{"compound": "CoGe", "space_group": "P63/mmc", "method": "TASK", "remark": "doubtful", "mean Fermi velocity ⟨v_F⟩ [10⁵ m/s]": 5.264}
{"compound": "NpP", "space_group": "P-6m2", "method": "DFT (PBEsol)", "remark": "without LO-TO splitting", "maximum zone-center phonon frequency (no LO-TO splitting) [cm^-1]": 279}
{"compound": "C3H3N7O3", "space_group": "P-1", "system": "-1.6% equibiaxial strain in (100)", "method": "HSE06+D3", "a-axis lattice constant [Å]": 5.129, "unit cell dimension b [Å]": 7.636, "c-axis length [Å]": 9.257, "density [g/cm3]": 1.789, "avg. NN distance r_NN [Å]": 1.191, "shortest H–neighbor distance in the first coordination shell [Å]": 1.025}
{"compound": "Ga6P2AsSb3", "space_group": "P3m1", "method": "hybrid DFT (HSE06)", "calculated band gap E_g [eV]": 0.3}
{"compound": "NiFeRh2Zr8", "space_group": "P4212", "system": "-2.25% equibiaxial strain in (001)", "method": "DFT (PBEsol)", "average volume per atom [Å3/atom]": 18}
{"compound": "Ni3Fe", "space_group": "I4/mmm", "method": "DFT (r2SCAN)", "density of states N(E) averaged over approximately E_F ± 0.2 eV [states/eV per atom]": 0.860, "mean Fermi velocity ⟨v_F⟩ [10⁵ m/s]": 2.829, "DOS spin polarization near E_F [%]": -67.59, "Voigt–Reuss–Hill shear modulus [GPa]": 98.51, "Hill Young's modulus E_H [GPa]": 255.5, "elastic constant C11 [GPa]": 286.0}
{"compound": "MoMg3N4", "space_group": "Pmn21", "system": "+0.75% equibiaxial strain in (010)", "method": "DFT (r2SCAN)", "remark": "doubtful", "electron band mass [m0]": 2.69}
{"compound": "In2Rh4CaBa", "space_group": "P2/m", "method": "DFT-LDA", "remark": "doubtful: it includes the strain energy of another functional's geometry", "ΔH_f [eV per atom]": -0.2}